First-principles data

Q: What does PBEsol give for YTi2S4I (space group P4/mmm) (-1% biaxial strain in the (001) plane)?
A: The volume per atom is 24.1 Å^3/atom.

Task: estimate the HSE06 result for CdPb4S2Se3 (space group R-3m, No. 166).
Answer: electron effective mass 0.16 m0

Task: estimate the r2SCAN result for Al3Ni2Co3Ti2 (space group P4mm, No. 99).
Answer: net magnetization 0.30 μB per atom

Q: What does PET-MAD-S 1.6 (machine-learned potential) give for PtSeS (space group Pm, No. 6) (Pm order with 46% unlike pairs) (remark: doubtful: it includes the strain energy of another functional's geometry)?
A: The E_form is -0.46 eV per atom.

In experiments on SnO2 (P42/mnm), a = 4.74 Å and the density is 6950 kg/m³, or 6.95 g/cm³ (tetragonal, 293 K).
Task: estimate the r2SCAN result for rutile SnO2 (space group P42/mnm, No. 136).
Answer: lattice parameter along the a axis 4.766 angstrom, c-axis length 3.208 angstrom, ρ_calc 6.869 g/cm^3 and average distance from each atom to its closest neighbor 2.062 angstrom

Task: estimate the r²SCAN+D3(BJ)-ATM result for Sc2InS (space group R-3m) (+1.5% uniaxial strain along [1-100]).
Answer: calculated band gap 0.00 eV

Q: What does HSE06 give for GaCo5C2 (space group Immm, No. 71) (+1% biaxial strain in the (001) plane, other dimensions held)?
A: The density of states within about 0.4 eV of the Fermi energy is 0.250 states/eV per atom, the spin polarization near EF is -3.56 % and the largest local magnetic moment (spin contribution) is 2.013 μB.

Q: What does PBEsol give for calcite-type InBO3 (space group R-3c) (-1% uniaxial strain along [1-100]) (remark: doubtful)?
A: The harmonic mean of the directional hole effective masses is 1.456 m0.

Q: What does r²SCAN+D3(BJ) give for SiH2F2 (space group C2/c, No. 15) (remark: doubtful)?
A: The volume per atom is 12.2 Å^3/atom.

Q: What does PBEsol give for Mn3Ta4 (space group I4/mmm, No. 139)?
A: The volume per atom is 14.4 Å^3/atom.

Task: estimate the HSE06 result for Pt2YB2C (space group I4/mmm, No. 139).
Answer: min. optical phonon freq. at Γ (imag. as negative) 64.19 cm⁻¹

Q: What does TM give for SnCaK2O4 (space group P2/m, No. 10)?
A: The electron effective mass is 0.33 m0.